At the HSE06 level, MnNi (P4/mmm) (on the lattice of MnCu) (remark: doubtful: the cells may be in different spin or electronic states, so their differences needn't come from the stated change) shows a density of states within about 0.4 eV of the Fermi level of 0.384 states/eV per atom, a spin polarisation near the Fermi level of -20.20 %, a highest zone-centre vibration of the computed cell of 228.4 cm⁻¹ and a largest spin moment on one atom of 4.478 μB.
At the r2SCAN level, CdPbSe2 (No. 123) shows a density of states within about 0.4 eV of the Fermi level of 0.145 states/eV per atom, a highest zone-centre vibration of the computed cell of 119.4 cm⁻¹ and an energy of mixing from PbSe and CdSe in the Fm-3m structure of 63.39 meV/atom.
At the LDA+SOC level, FeIr3 (No. 123) ((110) biaxial strain, ε = +3.6%) shows a density of states within about 0.4 eV of the Fermi level of 1.200 states/eV per atom, a largest spin moment on one atom of 2.198 μB and a largest orbital moment on one atom, in size of 0.118 μB.
At the r²SCAN+rVV10 level, Zn2Pb2BiAsSb2 (No. 1) shows a density of states within about 0.4 eV of the Fermi level of 0.157 states/eV per atom.
According to TASK, OI2 (I41/amd) has a density of states within about 0.4 eV of the Fermi level of 0.472 states/eV per atom.
At the WC level, CdPbBi2 (No. 122) shows a density of states within about 0.4 eV of the Fermi level of 0.289 states/eV per atom.
According to r²SCAN+D3(BJ)-ATM, GaAl7N4Sb4 (No. 160) has a density of states within about 0.4 eV of the Fermi level of 0.266 states/eV per atom.
According to vdW-DF-C09, Ge4S5Se3 (No. 6) (constrained to the Pt4S5Se3 lattice) has a density of states within about 0.4 eV of the Fermi level of 0.222 states/eV per atom.
According to HSE06, Zr2Ge (P4/nmm) has a density of states within about 0.4 eV of the Fermi level of 0.574 states/eV per atom.
At the LDA level, Ta3AlC2 MAX phase (under uniaxial strain of +1.5% in the [0001] direction) shows a density of states within about 0.4 eV of the Fermi level of 0.187 states/eV per atom.
According to r²SCAN+SOC, FeB2 (No. 59) has a density of states within about 0.4 eV of the Fermi level of 0.322 states/eV per atom.
At the r2SCAN level, Ca4Zn (No. 139) shows a density of states within about 0.4 eV of the Fermi level of 0.921 states/eV per atom.
According to r²SCAN+SOC, Fe2CoIr6 (No. 162) has a density of states within about 0.4 eV of the Fermi level of 0.892 states/eV per atom, a largest spin moment on one atom of 3.072 μB and a largest orbital moment on one atom, in size of 0.095 μB.
At the PBEsol level, MgY2In (No. 71) shows a density of states within about 0.4 eV of the Fermi level of 0.687 states/eV per atom and a highest zone-centre vibration of the computed cell of 230.8 cm⁻¹.
At the WC level, Y3Ru2Au (No. 123) shows a density of states within about 0.4 eV of the Fermi level of 0.527 states/eV per atom.
At the HSE06 level, Pb7Ge9 (No. 156) (constrained to the Sn7Ge9 lattice) shows a density of states within about 0.4 eV of the Fermi level of 0.157 states/eV per atom.
At the PBEsol level, Fe6Ni3SiGe2 (No. 44) shows a density of states within about 0.4 eV of the Fermi level of 0.839 states/eV per atom, a spin polarisation near the Fermi level of -41.49 %, a shear modulus (Hill average) of 51.76 GPa, a Young's modulus (Hill average) of 143.1 GPa, a highest zone-centre vibration of the computed cell of 325.1 cm⁻¹ and a largest spin moment on one atom of 2.590 μB.
At the HSE06 level, MnP-type ZrTe (No. 62) shows a density of states within about 0.4 eV of the Fermi level of 0.346 states/eV per atom.
At the r2SCAN level, Sr5CaAg4In2 (No. 12) shows a density of states within about 0.4 eV of the Fermi level of 0.581 states/eV per atom.
At the r2SCAN level, MnSn2 (No. 140) shows a density of states within about 0.4 eV of the Fermi level of 0.613 states/eV per atom, a spin polarisation near the Fermi level of -32.07 % and a largest spin moment on one atom of 3.810 μB. In experiments on it, the ordered moment is 2.3 μB (tetragonal, for Mn, neutron diffraction).
According to r²SCAN-L, Ti3Mo2WGe2Si (No. 38) has a density of states within about 0.4 eV of the Fermi level of 0.764 states/eV per atom and an energy of mixing from Ti3Mo3Ge2Si and Ti3W3Ge2Si in the P-62m structure of -1.266 meV/atom.
At the r2SCAN level, ScIr3B2 (No. 191) shows a density of states within about 0.4 eV of the Fermi level of 0.394 states/eV per atom.
According to PBEsol, VCu2 (No. 63) has a density of states within about 0.4 eV of the Fermi level of 0.923 states/eV per atom and a highest zone-centre vibration of the computed cell of 289.6 cm⁻¹.
At the HSE06 level, Ga2PN (P4/mmm) shows a density of states within about 0.4 eV of the Fermi level of 0.299 states/eV per atom.